Calculated properties

Within PBEsol, ordered Zr0.5Ti0.5O2 in C2, monoclinic is found to have a volume of 26 Å³/atom.